When the (2 1 0) face of orthorhombic scandium molybdenum germanide (ScMoGe) (Pnma) is calculated with r²SCAN, the specific surface energy is 1.8 J m-2.

When the (0 0 1) face of tetragonal lanthanum magnesium palladium antimonide (La₁₆MgPd₁₅Sb₃₂) (I-42m) is calculated with r²SCAN+rVV10, the specific surface energy is 0.7 J m-2.

When the (0 1 1) orthorhombic Zr₃SiN surface (Cmcm) is calculated with r²SCAN+rVV10, the specific surface energy is 2.4 J m-2.

When the (1 1 -1) face of monoclinic strontium iron oxide (Sr₄FeO₆) (C2/c) is calculated with r²SCAN, the specific surface energy is 0.8 J m-2.

When the (0 0 1) face of triclinic magnesium mercury palladium sulfide (Mg₈Hg₃PdS₁₂) (P1) is calculated with r²SCAN, the specific surface energy is 0.5 J m-2.

When the (01-13) face of trigonal holmium tin selenide (Ho₃SnSe₂) (P-3m1) is calculated with r²SCAN+rVV10, the specific surface energy is 0.9 J m-2.

When the (1 2 1) face of tetragonal Cu₅Au₄Al intermetallic (P4/m) is calculated with r²SCAN, the specific surface energy is 1.2 J m-2.

We ran r²SCAN on the (3 2 1) A15 IrCr₃ surface and found that its specific surface energy is 2.5 J m-2.